r²SCAN+rVV10 predicts that AuGe2Se2 [No. 12] has a density of states at the Fermi energy including spin-orbit interaction of 0.23 per eV per atom.

r2SCAN meta-GGA predicts that Sn7Au4Sr3 [No. 12] has a density of states at the Fermi energy including spin-orbit interaction of 0.36 per eV per atom.

r2SCAN meta-GGA gives Li4CdZnSn2 [P-4m2] a density of states at the Fermi energy including spin-orbit interaction of 0.02 per eV per atom.

r2SCAN meta-GGA predicts that IrV12Ge3 [No. 47] has a density of states at the Fermi energy including spin-orbit interaction of 1.05 per eV per atom.

r2SCAN meta-GGA gives Au5Ca2Ge2 [No. 123] a density of states at the Fermi energy including spin-orbit interaction of 0.25 per eV per atom.

r2SCAN meta-GGA predicts that IrCoMn4Si2 [No. 115] has a density of states at the Fermi energy including spin-orbit interaction of 0.56 per eV per atom and a cohesive energy per atom with spin-orbit coupling (SOC) of 4.51 eV atom⁻¹.

r2SCAN meta-GGA gives SnPdIrMg [No. 216] a density of states at the Fermi energy including spin-orbit interaction of 0.47 per eV per atom.

r2SCAN meta-GGA predicts that PbCuEr [No. 186] has a density of states at the Fermi energy including spin-orbit interaction of 0.12 per eV per atom.

r2SCAN meta-GGA gives Pt6VY [No. 123] a density of states at the Fermi energy including spin-orbit interaction of 0.62 per eV per atom and a cohesive energy per atom with spin-orbit coupling (SOC) of 5.70 eV atom⁻¹.

r2SCAN meta-GGA gives Ta2NiPd6 [P42/mnm] a density of states at the Fermi energy including spin-orbit interaction of 0.49 per eV per atom.

r2SCAN meta-GGA gives IrCaGe [No. 14] a density of states at the Fermi energy including spin-orbit interaction of 0.33 per eV per atom.

r2SCAN meta-GGA predicts that Ti2WC3 [C2/m] has a density of states at the Fermi energy including spin-orbit interaction of 0.30 per eV per atom and a cohesive energy per atom with spin-orbit coupling (SOC) of 7.31 eV atom⁻¹.